Calculated properties

S-doped wurtzite ZnO (8.33% anion substitution), no applied stress or strain, modeled with a Zn<sub>48</sub>O<sub>44</sub>S<sub>4</sub> cell by r²SCAN+rVV10 -> effective CN of Zn 3.8, average length of bonds to Zn 1.982 Å, effective CN of O 4.0, average length of bonds to O 1.973 Å, effective CN of S 4.0, average length of bonds to S 2.277 Å
polar orthorhombic (Pca21) Hf0.5Zr0.5O2 with Zn on 6.25% of the cation sites and W on 6.25% of the cation sites, stress-free, one quasi-random Hf14Zr14Zn2W2O64 cell by r²SCAN+rVV10 -> effective CN of Zn 5.4, average length of bonds to Zn 2.115 Å, effective CN of Hf 6.6, average length of bonds to Hf 2.125 Å, effective CN of Zr 6.6, average length of bonds to Zr 2.139 Å
zb-ZnO:Na,In with Na on 25% and In on 25% of cation sites, zero pressure, one Zn<sub>24</sub>Na<sub>12</sub>In<sub>12</sub>O<sub>48</sub> SQS by r²SCAN+rVV10 -> effective CN of Zn 3.8, average length of bonds to Zn 1.967 Å, effective CN of In 3.9, average length of bonds to In 2.065 Å, effective CN of Na 3.9, average length of bonds to Na 2.219 Å
layered hexagonal (held flat) ZnO with Be on 8.33% of the cation sites, clamped to the wurtzite phase's (0001) plane at 0% biaxial strain, one quasi-random Zn44Be4O48 cell by r²SCAN+rVV10 -> effective CN of Zn 3.3, average length of bonds to Zn 1.889 Å, effective CN of Be 3.0, average length of bonds to Be 1.542 Å, effective CN of O 2.9, average length of bonds to O 1.817 Å